* tantalum pentoxide [Cmmm], (010) slab, t$_{film}$ = 13.0 Å: DFT (PBE) CBM depth below vacuum 4.54 eV [measured: Ta2O5 (phase not stated): electron affinity = 3.3 eV]
* FeSbS [P2$_{1}$/c], (010) slab, t$_{film}$ = 11.7 Å: DFT (PBEsol) (remark: doubtful: the gap is so narrow that the bands may be crossed or inverted) calculated direct gap E$_{g}$,dir 0.266 eV
* Ga$_{6}$AlIn$_{5}$As$_{3}$Sb$_{9}$ [Cm]: PBE0 (remark: doubtful: it includes the strain energy of another functional's geometry) energy of mixing ΔE$_{mix}$ (reference states: Ga$_{2}$Al$_{2}$AsSb$_{3}$ and Ga$_{2}$In$_{2}$AsSb$_{3}$, both in space group R3m) -6.273 meV per atom
* MoSeTe [P$\bar{3}$m1], two-dimensional crystal, 3 monolayers: HSE06@PBE calculated bandgap energy 1.00 eV
* Ag$_{3}$Zn [Pm$\bar{3}$m]: DFT (PBE) (remark: doubtful) electronic density of states near the Fermi level (within about 0.2 eV) 0.265 states/eV per atom
* Ta$_{2}$W$_{2}$Mo$_{2}$As$_{5}$P [Cm]: SevenNet-l3i5 (machine-learned potential) frequency of the highest optical mode at Γ in the computed cell 317.6 cm⁻¹, energy of mixing ΔE$_{mix}$ (reference states: TaWMoP$_{3}$ and TaWMoAs$_{3}$, both in space group Amm2) 15.74 meV per atom
* YB$_{2}$C$_{2}$ [P4/mbm], S at the B position, 1/16 substitution: DFT (PBEsol) electronic density of states near the Fermi level (within about 0.4 eV) 0.183 states/eV per atom
* cesium oxide [R$\bar{3}$m], (11$\bar{2}$0) slab, t$_{film}$ = 6.4 Å: PBE+D3(BJ) CBM depth below vacuum 1.63 eV [measured: Cs2O (R-3m): electron affinity = 0.6 eV (n-type)]
* In$_{3}$Ga$_{3}$S$_{2}$Se$_{4}$ [Cm]: rev-vdW-DF2 electron effective mass m* 0.11 m0
* InGa$_{5}$Se$_{3}$Te$_{2}$S, two-dimensional crystal: PET-OMat-S (machine-learned potential) (remark: doubtful: the cell and its end members may not have kept one structure) mixing energy relative to isostructural In$_{6}$Se$_{3}$Te$_{2}$S and Ga$_{6}$Se$_{3}$Te$_{2}$S sheets 12.50 meV per atom
* Si$_{4}$C$_{3}$Ge [Amm2], neutral Cu in an interstitial position, 32 atoms per supercell, pure elements as reference: optB86b-vdW (remark: doubtful: it includes the strain energy of another functional's geometry) formation enthalpy 2.82 eV
* ordered Ga$_{0.5}$Al$_{0.5}$As [P3m1], neutral H in an interstitial position, supercell of 36 atoms: DFT (PBE) (remark: doubtful) total magnetic moment per cell 0.354 Bohr magnetons, maximum local spin moment 0.052 Bohr magnetons
* FeB-type lanthanum monosilicide, (010) slab, t$_{film}$ = 7.9 Å: PET-OMAD-S (machine-learned potential) E$_{surf}$ 0.85 J m⁻²
* Ba$_{2}$TiSnO$_{6}$ [Amm2], neutral O monovacancy (next to 1 Ti), supercell of 30 atoms: DFT (PBEsol) (remark: doubtful: the moment doesn't fit the electron count, so bands are partly filled on this k-mesh) calculated largest energy gap near the Fermi level 1.916 eV, calculated E$_{gap}$ (HOMO-LUMO) 0.000 eV
* WSe2, Mo substituting for W in a sheet, 1 in 12: DFT (PBEsol) CBM depth below vacuum 3.57 eV
* Ti2NbN3 [Immm], (001) surface, 13.6 Å film: DFT (PBE) work function 3.42 eV
* indium(I) iodide, (010)-cut slab, about 12 Å thick, with thallium in place of the outermost indium: HSE06@PBE CBM depth below vacuum 2.64 eV
* cubic scandium oxide [Ia$\bar{3}$], neutral interstitial Sc, supercell of 40 atoms: DFT (PBEsol) maximum local spin moment 0.143 Bohr magnetons
* ordered Sc$_{0.75}$Al$_{0.25}$N [P$\bar{4}$3m]: DFT (PBE) atomic volume 13.6 Å³/atom
* SnGeSi$_{4}$ [P3m1]: DFT (PBE) shear modulus (VRH average) 48.75 GPa, Young's modulus (Voigt–Reuss–Hill average) 118.7 GPa, elastic constant C$_{11}$ 140.3 GPa, elastic constant C$_{12}$ 36.95 GPa, elastic constant C$_{13}$ 30.28 GPa
* BaMn$_{2}$Sb$_{2}$ [I4/mmm], neutral Sb monovacancy, supercell of 25 atoms: DFT (PBEsol) (remark: doubtful: the moment doesn't fit the electron count, so bands are partly filled on this k-mesh) total magnetic moment per cell 0.852 Bohr magnetons, maximum local spin moment 3.556 Bohr magnetons
* TiVC$_{2}$ [P4/mmm], (110) slab, t$_{film}$ = 8.4 Å: DFT (PBE) work function 4.09 eV
* Mo$_{3}$WS$_{5}$Se$_{3}$ [P3m1]: PBE+D3(BJ) lattice parameter a 3.195 Å, c-axis lattice parameter 24.62 Å
* Mn$_{2}$Ru$_{3}$ [Immm], (001) slab, t$_{film}$ = 19.9 Å: DFT (PBE) (remark: not the ground state) calculated bandgap energy 0.00 eV
* BaSrHfTiO$_{6}$ [P4/nmm]: DFT (PBEsol) formation enthalpy -3.30 eV/atom
* iron, (110)-cut slab, about 14 Å thick, with ruthenium in place of the outermost iron: DFT (PBE) work function 5.18 eV
* SrCu$_{2}$O$_{2}$ [Fddd], Cl at the O position, 1/12 substitution: PBE+U (remark: doubtful: the moment doesn't fit the electron count, so bands are partly filled on this k-mesh) total magnetic moment per cell 0.788 Bohr magnetons, maximum local spin moment 0.144 Bohr magnetons
* Si$_{2}$GeN$_{4}$ [P2$_{1}$/m]: DFT (PBE) (remark: doubtful) formation enthalpy -0.73 eV/atom
* ordered MoS$_{0.5}$Se$_{1.5}$ [P3m1], Sb at the Se position (site 3 of 3), 1/12 substitution: hybrid DFT (HSE06) calculated largest energy gap near the Fermi level 0.658 eV, calculated E$_{gap}$ (HOMO-LUMO) 0.000 eV
* CsKCd$_{2}$Cl$_{6}$ [Fm$\bar{3}$m]: revPBE+D3(BJ) formation enthalpy -1.69 eV/atom
* RhPb2 [I4/mcm], (101) surface, 11.0 Å film: PET-OMat-S (machine-learned potential) E$_{surf}$ 0.53 J m⁻²
* Sn$_{4}$SSe$_{2}$Te [Pm], two-dimensional crystal, 2 monolayers: HSE06@PBE calculated bandgap energy 0.66 eV